Calculated properties

r²SCAN+rVV10 run on Y substituting for Zr paired with an O vacancy at the 180° domain wall on (010) in polar orthorhombic (Pca2₁) ZrO2, with the tetragonal pattern reversed and the polar layers in register, which is locally Pbca, charge +1, defect at (0, 0, 0) and (-0.25, -0.25, -0.25) of the non-polar parent's cell, 3-fold O site, one defect per 54 Å² of wall finished: shortest bond of Y (at its best place at the wall) = 2.23 Å, Bader charge of Y (at its best place at the wall) = 2.27 e, shortest bond of Y (in its preferred domain) = 2.24 Å, Bader charge of Y (in its preferred domain) = 2.27 e